Within HSE, B on Si's site next to interstitial Li in α-quartz SiO2 [P3221] (charge -1, spin 1/2, about C1 symmetry, nucleus: Li with 3 O at 1.86 to 2.09 Å, 1 B at 2.42 Å and 1 Si at 2.60 Å, part of the defect, 2.6 Å from the atom with the most spin) (remark: this charge is never the stable one) is found to have an isotropic hyperfine constant a(⁷Li) of 45.4 MHz, an anisotropic ⁷Li hyperfine constant b (A∥ = a + 2b) of 4.15 MHz, a quadrupole coupling constant χ(⁷Li) of 0.15 MHz, a net unpaired spin inside the atomic Voronoi polyhedron of 0.187 electrons, a s-projected spin magnetization within the atom's PAW sphere of 0.006 electrons and a site-projected net spin of p character (PAW sphere) of 0.010 electrons.

Lithium on the zinc site adjacent to a zinc-on-gallium antisite in indium gallium zinc oxide [P2/m] (Ga and Zn ordered in rows, charge +1, spin 3/2, about C1 symmetry, nucleus: Li with 5 O at 1.91 to 2.31 Å, part of the defect, 1.97 Å from the atom with the most spin) was studied in PBEsol on HSE06 geometries, where its isotropic hyperfine constant a(⁷Li) equals -1.35 MHz, its anisotropic ⁷Li hyperfine constant b (A∥ = a + 2b) equals 0.59 MHz, its quadrupole coupling constant χ(⁷Li) equals 0.08 MHz and its net unpaired spin inside the atomic Voronoi polyhedron equals -0.005 electrons.

Within HSE, Li on Ga's site next to P on N's site in wurtzite GaN [P63mc] (charge -1, spin 1/2, about C3v symmetry, nucleus: Li with 3 N at 1.95 to 1.96 Å, 1 P at 2.37 Å and 3 Ga at 2.69 Å, part of the defect, 2.37 Å from the atom with the most spin) is found to have an isotropic hyperfine constant a(⁷Li) of -4.84 MHz, an anisotropic ⁷Li hyperfine constant b (A∥ = a + 2b) of 2.36 MHz, a quadrupole coupling constant χ(⁷Li) of -0.39 MHz, an asymmetry parameter of the electric-field-gradient (EFG) tensor of 0.00, a net unpaired spin inside the atomic Voronoi polyhedron of 0.043 electrons and a s-projected spin magnetization within the atom's PAW sphere of -0.001 electrons.